crystal, symmetry, system, functional, CQ(⁶⁹Ga) [MHz], local spin population from Voronoi analysis [electrons]
wurtzite gallium nitride, P6_3mc, "lithium–indium complex (Li_Ga–In_Ga), charge -1, spin 1/2, about Cs symmetry, nucleus: Ga with 4 N at 1.93 to 1.97 Å, 1.94 Å from the atom with the most spin", PBEsol on HSE06 geometries, 14.5, -0.004